Q: What does PBE+D3(BJ) give for a sheet of BiSbSe2Te in R3m (1 layer)?
A: The average nearest-neighbor distance is 2.936 angstrom, the vertical distance between the top and bottom atoms is 7.087 angstrom and the unit-cell parameter a is 4.135 angstrom.